Calculated properties

At the rev-vdW-DF2 level, the decomposition of surface-bound MoOCl$_{3}$ to surface-bound MoOCl$_{2}$ and Cl on Mo(110) with 10.7 coadsorbed Si atoms per nm² (1.12 nm² cell) shows a length of the breaking Mo-Cl bond in the transition state of 2.72 angstrom, a rigid-slab imaginary frequency at the first-order saddle point, given as a positive number of 63 cm^-1, a net adsorbate charge at the transition state from Bader analysis of -1.48 e and a zero-point energy correction to the forward activation energy of 0.00 eV.